First-principles data

1. amorphous form of InGaZnO4, O atom (bonded to 1 In, 1 Ga and 1 Zn; 3.66 Å from the defect) (the lower in coupling of 2 such) at interstitial H (charge +1; as a hydroxyl; nearest metals Ga at 2.5 Å, Zn at 2.5 Å, Zn at 2.7 Å, Ga at 2.7 Å and Ga at 2.8 Å): LAK on r2SCAN geometries (remark: such values missed their lab check; a learned potential made the glass; includes a lasting rearrangement of the glass) oxygen-17 quadrupolar coupling C_Q 4.70 MHz